Computed values

We ran HSE06-D3(BJ)//r²SCAN+rVV10 on bis(cyclopentadienyl)ruthenium adsorbed on clean amorphous HfO2 (1.19 nm² supercell) (remark: not checked against measurements; one patch of a glass that a learned potential made) and found that its non-dissociative adsorption energy (negative if bound) is -1.29 eV.

We ran transition-state theory on rev-vdW-DF2//r²SCAN+rVV10 on bis(ethylcyclopentadienyl)ruthenium adsorbed on a full inhibitor layer of iodoethane (bound by EtI → C2H5* + I*; 1.7 per nm²), less one molecule per cell, on bare TiN(100) surface (lateral cell area 1.78 nm², under 10 Pa of gas) (remark: not checked against measurements; with estimated vibrations) and found that its log10 of the equilibrium fractional coverage by the intact molecule at 250 °C, ignoring reactions is -2.3.

We ran r²SCAN+rVV10 on the reaction O-H* + Mo(PhEt)2 → O-Mo(PhEt)(PhEt·H)* (Mo(PhEt)2 = bis(ethylbenzene)molybdenum) on dehydrated amorphous SiO2 with 1.4 free OH groups per nm² and strained, exposed Si atoms (1.45 nm² supercell) (remark: this method missed its lab check on barriers; a lower path may exist; one patch of a glass that a learned potential made; the slab has a lower form) and found that its E_TS − E_IS, with the adsorbed state as initial state (IS) is 1.60 eV and its ΔE_TS (vs. separated reactants) is 0.52 eV.

When the reaction MoCl5 → MoCl4* + Cl* on Ru(0001) + (2×2)-O_hcp at θ = 1/4 (1.01 nm² supercell) is calculated with r²SCAN+rVV10 (remark: this method missed its lab check on barriers), the E_TS − E_IS, with the adsorbed state as initial state (IS) is 0.04 eV and the ΔE_TS (vs. separated reactants) is -4.21 eV.

When the reaction MoCl5 → MoCl4* + Cl* at a full inhibitor layer of butanethiol (bound by BuSH → C4H9S* + ½ H2; 5.3 per nm²), less one molecule per cell, on W(110), with half a layer of O in threefold hollows (2×1) (1.70 nm² cell) is calculated with rev-vdW-DF2//r²SCAN+rVV10 (remark: not checked against measurements; an unconfirmed saddle; the adsorbed precursor is ionized, so this holds only at about one per cell; the reference layer relaxed to a lower form), the E_TS − E_IS, with the adsorbed state as initial state (IS) is 0.81 eV.